formula	symmetry	functional	result
F5 Na1 Sn1	C2/c	r2SCAN	magnetic moment 0.00 μB per atom
Mn5Co3	P4/mmm	r2SCAN	largest atomic moment 3.39 μB; magnetisation 0.49 T; size of the spin polarisation at Fermi level 68 %; lead of parallel spins over the best other order -138 meV per magnetic atom
Au1 Cs3 Sn4	Pmmn	r2SCAN	formation energy -0.43 eV per atom
Ga8 Lu3 Os3 Sb1	Pm-3m	r2SCAN0	density 11.51 g/cm³; energy above competing phases 33 meV/atom